Simulation summary

LiBaHgF6 (No. 149)
functional: r2SCAN
local magnetic moment on Hg: 0.30 μB
local magnetic moment on F: 0.12 μB

Sc5Se8 (No. 12)
functional: r2SCAN+rVV10
volume per atom: 24.5 Å³/atom